DFT results

We ran r2SCAN meta-GGA on AgPtCu (space group P4/nmm) and found that its lowest optical phonon at the zone centre (negative if imaginary) is 63.18 cm⁻¹. We ran DFT (PBEsol) on HfSe2 (space group Pnma) and found that its lowest optical phonon at the zone centre (negative if imaginary) is 34.41 cm⁻¹. When NaSr2LaSe4 (space group P2/m) is calculated with HSE06 hybrid DFT, the lowest optical phonon at the zone centre (negative if imaginary) is 63.36 cm⁻¹. We ran DFT (PBEsol) on Au3Zn2Al (space group Cmmm) and found that its lowest optical phonon at the zone centre (negative if imaginary) is 37.96 cm⁻¹. When CsPbInCl6 (space group P312) ([11-20] axis strained by -2.4%, remaining dimensions unchanged) is calculated with MACE-MPA-0 (machine-learned potential), the lowest optical phonon at the zone centre (negative if imaginary) is 20.72 cm⁻¹. We ran SevenNet-l3i5 (machine-learned potential) on NiIn2 (space group Fm-3m) (+2% biaxial strain in the (001) plane) and found that its lowest optical phonon at the zone centre (negative if imaginary) is 104.0 cm⁻¹. We ran r2SCAN meta-GGA on In6PAs4Sb (space group P3m1) and found that its lowest optical phonon at the zone centre (negative if imaginary) is 26.36 cm⁻¹. We ran SevenNet-0 (machine-learned potential) on AlGa3Se4 (space group C2) and found that its lowest optical phonon at the zone centre (negative if imaginary) is -86.74 cm⁻¹.